First-principles data

- CuHg$_{2}$AlTe$_{4}$ [#31]: evGW@r2SCAN calculated band-gap energy 0.62 eV